[r²SCAN] B4NP2As [P3m1, trigonal], at 2.5 GPa: volume = 10.6 Å³/atom
[HSE] In2Al3As3Sb2 [Imm2, orthorhombic], +1% biaxial strain in the (001) plane: volume = 27.7 Å³/atom
[PET-OMAD-S (machine-learned potential)] TiTa4W5 [P4/mmm, tetragonal]: volume = 16.3 Å³/atom
[PET-OMat-S (machine-learned potential)] Ba5V5O14 [P-3m1]: volume = 15.2 Å³/atom
[r²SCAN] MoTeSe [Pmn21, orthorhombic]: volume = 21.6 Å³/atom
[r²SCAN] TiNiAl6 [C2/m, monoclinic], at 5 GPa: volume = 14.2 Å³/atom
[MACE-MPA-0 (machine-learned potential)] Ta2Mn3Au [P63/mmc]: volume = 14.3 Å³/atom
[GGA-PBEsol] Y4Si5Ge [C2/m, monoclinic], -1% uniaxial strain along [001]: volume = 19.5 Å³/atom
[HSE12s] CaCdMg4Cu4 [P-1, triclinic]: volume = 19.9 Å³/atom
[PET-OMAD-S (machine-learned potential)] PbTiGeO5 [C2/c, monoclinic], at 8 GPa: volume = 12.1 Å³/atom
[optPBE-vdW] Ca3Al3Sn2VO14 [P321, trigonal]: volume = 12.8 Å³/atom
[rev-vdW-DF2] Ge4Se3Te [Pm, monoclinic], -0.8% uniaxial strain along [010]: volume = 24.7 Å³/atom